Simulation summary

With ωB97M-V with measured sublimation enthalpies and rev-vdW-DF2's formation energy of the solid, we obtain for the reaction RhF6(g) + 2 Al(CH3)2Cl(g) + 3 H2(g) → RhAl(s) + Al(CH3)Cl2(g) + 3 CH3(g) + 6 HF(g) (remark: this method missed its lab check) a ΔH_298K for the reaction of -7.18 eV. Calculations on bromine transfer to the surface (TiBr4* → TiBr3* + Br*) on Si-terminated C54-TiSi2(111) with an initial H adatom density of 17.6 nm⁻² (A = 1.36 nm²) with harmonic transition-state theory on rev-vdW-DF2 (remark: this method missed its lab check on clean surfaces' barriers; the surface itself rearranges; an adsorbed state may be short-lived; the layer has a lower arrangement that the search missed; the search may have missed a lower arrangement of the layer; may include a further rebuilding of the surface; may be too fast, as any rise to the separated fragments isn't counted) yield a log10 k_f(200 °C) in s⁻¹ of 3.9, a log10 k_f(300 °C) in s⁻¹ of 5.4 and a log10 k_f(400 °C) in s⁻¹ of 6.5. Calculations on the recoil ejection of HfBr from the surface of amorphous HfO2 initially with 6.7 OH per nm², after 1.7 per nm² of the OH were replaced with Br (16.45 eV recoil of HfBr as a whole along the outward surface normal, 5 Hf-O bonds to the surface, Hf 2.58 Å below the highest atom, 1.19 nm² cell, 0 K, single trajectory, departing fragment = kicked atoms plus any ligands still attached, minus any atoms that broke away) with r²SCAN molecular dynamics (remark: may be off, as the trajectory didn't conserve energy well; a learned potential made the glass) yield a rise of the departing fragment at a time of 172.28 fs of 3.51 angstrom, a rise of the departing fragment at a time of 223.28 fs of 4.01 angstrom, a rise of the departing fragment at a time of 271.28 fs of 4.50 angstrom and a rise of the departing fragment at a time of 323.1 fs of 5.00 angstrom. Calculations on the zinc-hafnium pair (Zn_Ga–Hf_Ga) in β-Ga2O3 (charge +1, spin 1/2, on the Ga site with 4 O at a mean 1.84 Å and the Ga site with 6 O at a mean 2.00 Å, about C1 symmetry, nucleus: Ga with 4 O at 1.82 to 1.87 Å, 3.19 Å from the atom with the most spin) with r²SCAN on HSE06 geometries (remark: the isotropic part lacks core polarization; in a test radical the isotropic part was over 25% off the all-electron value) yield an isotropic hyperfine parameter a(⁶⁹Ga) of -34.3 MHz and a ⁶⁹Ga anisotropic hyperfine parameter b (A∥ = a + 2b) of 0.78 MHz. With HSE06, we obtain for V_O near the a-La2O3/a-HfO2 interface (at a depth of 1.2 Å in amorphous La2O3 from interface 1, with 1 Hf and 3 La nearest neighbors) (remark: one site in one model; this method missed its lab check) an a_iso (177Hf, atom with the most spin, q = -1) of 89.1 MHz. With r2SCAN, we obtain for Ba-doped antipolar orthorhombic Pbca HfO2 with 6.25% Ba on the cation sites and 3.12% charge-compensating O vacancies on the O sites (+2% biaxial strain relative to the polar phase's (111) plane, lowest-energy orientation for this phase, one Hf30Ba2O62 SQS cell) (remark: not checked against measurements) a shortest pseudocubic lattice parameter of 5.052 angstrom, a middle pseudocubic lattice parameter of 5.170 angstrom and a longest pseudocubic lattice constant of 5.328 angstrom. With LDA, we obtain for perovskite CaTiO3 with 6 Pb for Ca in 8 formula units (one quasi-random cell, stress-free, space group Pmm2, pseudocubic axes a ≤ b ≤ c) (remark: not checked against measurements; functionals give different forms of the perovskite cell; the cell is polar, so this may be a frozen ferroelectric's response; one mode may be slightly unstable; includes local shifts around the defects) a formal-charge ionic polarization of 55.6 μC/cm². With ωB97M-V/SMD//B3LYP-D4, we obtain for the aqueous cleavage of the Si-N bond of Si(NH2)2(OH)-NH2 (a cluster model of silicon nitride) by H2PO4⁻ (3 further explicit waters, etchant at 1 mol/L, associative path) (remark: this method missed its lab check) a reactant-complex free energy at 25 °C, referenced to the free reactants of 9.5 kJ/mol, a ΔG_TS1 relative to the sum of the isolated reactants (Si–O bond making, T = 25 °C) of 26.0 kJ/mol, a Gibbs free energy change for forming the intermediate adduct from the separated reactants at 25 °C of -27.9 kJ/mol, a G(TS2) − G(separated reactants) for the Si–N bond-breaking step at 25 °C of -13.8 kJ/mol and a Gibbs free energy of the product complex relative to the separated reactants at 25 °C of -71.7 kJ/mol. Calculations on a nickel-for-silicon substitution in 3C-SiC in No. 216 (3C polytype, charge -1, spin 3/2, about Td symmetry, nucleus: C with 4 Si at 1.88 to 1.90 Å, 4.76 Å from the atom with the most spin, mean of 12 alike) with r²SCAN on HSE06 geometries yield a local spin population from Voronoi analysis of 0.020 electrons. With LAK on r²SCAN geometries, we obtain for a Ga atom (bonded to 4 O; 3.48 Å from the defect) at an O vacancy (charge +2; the missing O was bonded to 2 Ga and 2 Zn; nearest metals Ga at 2.1 Å, Zn at 2.2 Å, Ga at 2.4 Å, Ga at 3.5 Å and Zn at 3.5 Å) in a-Ga-Zn-O (cation ratio Ga:Zn = 2:1) (remark: such values missed their lab check; a learned potential made the glass; includes a lasting rearrangement of the glass) a ⁷¹Ga quadrupole coupling constant (C_Q) of 13.5 MHz. With RPBE//rev-vdW-DF2, we obtain for CH3 on Cl-precovered Mo(110) (5.3 Cl/nm²) (A = 1.12 nm²) (remark: the same calculation in rev-vdW-DF2 missed its lab check on clean surfaces; the layer rearranges into a higher form than its reference, and a lower one may exist) an adsorption energy E_ads (negative = bound) of -1.38 eV and a ΔE_ads relative to the clean surface (positive = weaker adsorption) of 0.66 eV. Calculations on an In atom (bonded to 5 O; 3.99 Å from the defect) at interstitial H (charge +1; as a hydroxyl; nearest metals In at 2.4 Å, In at 2.7 Å, In at 2.7 Å, In at 2.8 Å and In at 2.8 Å) in In2O3 in the amorphous state with r2SCAN (remark: such values missed their lab check, which had only other elements; a learned potential made the glass) yield a C_Q (e²qQ/h) of ¹¹⁵In of -157 MHz and an EFG asymmetry parameter η of 0.59. Calculations on monoclinic P21/c Hf0.5Zr0.5O2 doped with 12.5% Ti on the cation sites (0% biaxial strain relative to the polar phase's (001) plane, lowest-energy orientation for this phase, one Hf14Zr14Ti4O64 SQS cell) with LDA (remark: not checked against measurements) yield a relative energy (polar Pca2_1 film = 0) of -46.2 meV per formula unit. Calculations on the reaction Mg* + F* + Hdmae(g) → Mg(dmae)* + HF(g) (dmae = 2-dimethylaminoethoxide) at a top Mg atom (originally bonded to 5 F) on MgF2 (110) surface (cell area 1.58 nm²) with r²SCAN+rVV10 (remark: not checked against measurements) yield a ΔE_rxn for the ligand-uptake step of -0.54 eV. Calculations on the reaction Cu(P(CH3)3)(Cp)* → Cu(Cp)* + P(CH3)3* on Al-terminated θ-CuAl2(001) precovered with 16.4 H per nm² (A = 1.83 nm²) with harmonic transition-state theory on rev-vdW-DF2 (remark: this method missed its lab check on clean surfaces' barriers; the surface itself rearranges; the layer rearranges into a higher form than its reference, and a lower one may exist; may include a further rebuilding of the surface; may be too fast, as any rise to the separated fragments isn't counted) yield a log10 k_f(200 °C) in s⁻¹ of 8.3, a log10 k_f(300 °C) in s⁻¹ of 9.1, a log10 k_f(400 °C) in s⁻¹ of 9.6 and a log10 γ (reaction probability per gas-phase collision with the surface, no blocking by the layer, 300 °C) of -2.8. With RPBE//rev-vdW-DF2, we obtain for the dissociation of surface-bound SiIOCH(CH2N(CH3)2)(CH3) into surface-bound 1-dimethylamino-2-propoxide (dmap) and SiI on Ni/Si-terminated NiSi(010) (axes b < a < c) (dmap: 1-dimethylamino-2-propoxide) (remark: the saddle has no imaginary mode on a rigid slab) a forward activation barrier from the adsorbed reactant of 0.19 eV. Calculations on the reaction SiH2I2* → SiH2I* + I* on Ru/Si-terminated CsCl-type RuSi(110) precovered with 7.2 Cl per nm² (A = 0.97 nm²) with harmonic transition-state theory on rev-vdW-DF2 (remark: this method missed its lab check on clean surfaces' barriers; the surface itself rearranges; any barrier to entering the layer is left out; only an estimate, as no saddle converged) yield a log10 γ (reaction probability per gas-phase collision with the surface, no blocking by the layer, 300 °C) of -1.2. With PBE0-D3(BJ)/SMD//B3LYP-D4, we obtain for the aqueous oxidation of the Si-Si bond of SiF3-SiF3 (a cluster model of silicon) by peracetic acid (1 M etchant, +3 explicit H2O, multi-step oxidation) (remark: this method missed its lab check) an effective activation Gibbs energy at 25 °C (maximum rise above the lowest preceding minimum, reactants and off-path minima included) of 25.0 kJ/mol and a log10 of the reaction rate per bond in 1/s from the Eyring equation at 25 °C with 1 M etchant of 8.4. With HSE06 on r²SCAN geometries, we obtain for an O atom (bonded to 3 In and 1 Zn; 3.07 Å from the defect) at an O vacancy holding one H (charge +1; as H on metal; the missing O was bonded to 1 In, 1 Ga and 1 Zn; nearest metals Ga at 1.8 Å, Zn at 2.0 Å, In at 2.2 Å, In at 3.3 Å and In at 3.7 Å) in amorphous InGaZnO_x (In/Ga/Zn molar ratio 10/1/1) (remark: such values missed their lab check; a learned potential made the glass; the structure isn't a minimum in HSE06; the sign means little, as η is near 1) a ¹⁷O QCC (C_Q) of -1.54 MHz. With CCSD(T)//ωB97X-D3(BJ), we obtain for the gas-phase protolysis Sn(CH3)I3 + HI → SnI4 + CH4 (remark: the same calculation in ωB97M-V missed its lab check on activation energies; its basis overbinds saddles with such heavy atoms, so the barrier is probably too low) an activation enthalpy at 298 K relative to the separated reactants on the singlet surface of 145.0 kJ/mol. Calculations on polar orthorhombic HfO2 (space group 29) with cation-site Er at 6.25% and compensating O vacancies on 1.56% of the O sublattice (film orientation (001), -2% biaxial strain, single quasi-random Hf30Er2O63 supercell, lowest unconstrained path located for switching 32 formula units) with PBEsol (remark: not checked against measurements; the path passes a structure below both polar states) yield a polarization switching barrier of 27.8 meV per formula unit. Calculations on an O atom (bonded to 1 In and 2 Ga at 1.82 to 2.11 Å) in amorphous InGaZnO_x (In/Ga/Zn molar ratio 2/3/1) (quenched, defect-free, sample ID 4) with r²SCAN with semicore states (remark: such values missed their lab check; a learned potential made the glass) yield a ¹⁷O QCC (C_Q) of 4.59 MHz. With r2SCAN, we obtain for an O atom (bonded to 3 Ga; 3.05 Å from the defect) at an O vacancy holding one H (charge -1; as H on metal; the missing O was bonded to 1 In and 2 Ga; nearest metals Ga at 1.7 Å, In at 1.9 Å, Ga at 2.1 Å, Ga at 3.1 Å and Ga at 3.6 Å) in a-In-Ga-O (cation ratio In:Ga = 1:5) (remark: not checked against measurements; a learned potential made the glass; metals trap two of the electrons, and in HSE06 such forms are almost never as stable as charge +1; without the cell's charged background, about 0.2 eV higher per unit of positive charge; with the core hole its sign may differ) a ΔE_B(O 1s, initial state) with respect to the pristine-film O average of 0.12 eV and an O 1s binding energy shift in the initial-state approximation, relative to the same atom without the defect of 0.07 eV. Calculations on an anatase-phase TiO2/SnO2 superlattice with (001) interfaces (5/1 superlattice, fully relaxed, space group I-4m2, ideal anatase axes with a ≤ b, single domain, 0 K, clamped strain) with r²SCAN+rVV10 with PBEsol's Born charges and ε∞ (remark: this method missed its lab check) yield a relative permittivity perpendicular to the layers, evaluated between ±1 MV/cm of 20.5, an induced polarization P_ind (1 MV/cm, E ⊥ layers) of 1.72 μC/cm² and a dielectric energy density under a field of 1 MV/cm applied normal to the layers of 0.85 J/cm³.